Crystal & Space group & System & Theory & Remark & Result \\
\hline
ordered Ga0.8Al0.2Sb & Imm2 & - & MACE-MPA-0 (machine-learned potential) & - & formation energy -0.17 eV/atom \\
Ge3Sn2SiN8 & R-3m & - & PET-OMAD-S (machine-learned potential) & - & elastic constant C44 114.2 GPa; highest zone-centre vibration of the computed cell 843.1 cm⁻¹; energy of mixing from Ge3Si3N8 and Ge3Sn3N8 in the R-3m structure -13.07 meV/atom; Poisson's ratio (Hill average) 0.233; Vickers hardness (empirical estimate) 20.96 GPa; longitudinal speed of sound in a polycrystal 7.777 km/s \\
YInSc4Al4N10 & P-1 & - & PET-OMAD-S (machine-learned potential) & - & volume 10.5 Å³/atom \\
BiSbTe3 & - & neutral vacancy on the Sb sublattice in a sheet, simulation box of 20 atoms & GGA-PBEsol & doubtful: the cell, or its vacuum, may be too small for this result & work function 5.11 eV \\
(110) Fe2CoNi2 surface & I4/mmm & 7.0 Å thick film & GGA-PBE & - & density of states within about 0.2 eV of the Fermi level 1.130 states/eV per atom; spin polarisation near the Fermi level -69.71 %; largest spin moment on one atom 2.988 μB \\
MgZn3O4 & P3m1 & In substituting for Zn (site 1 of 3), 16.7% In & r2SCAN meta-GGA & doubtful & net spin moment of the cell 0.120 μB; largest spin moment on one atom 0.025 μB \\
TiSn2SiO8 & P3m1 & - & GGA-PBE & doubtful: it includes the strain energy of another functional's geometry & formation energy -2.06 eV/atom \\
Co3Cu & P-6m2 & - & EAM (force field) & - & bulk modulus 164 GPa \\